With B3LYP-D4/C-PCM with no outer waters, we obtain for [CeF₂(H₂O)₆]⁺(aq) (dodecahedral, doublet) a Ce–F bond distance of 2.221 Å, a shortest bond distance between cerium and an aqua ligand of 2.650 Å and a greatest cerium–oxygen bond length to an aqua ligand of 2.690 Å.